{"formula": "I4/mcm TiSb2(101) on I41/amd ScVO4(101)", "xc": "r2SCAN+rVV10", "remark": "this method failed a lab check: work of separation", "work of separation (WoS) [J m⁻²]": 1.11}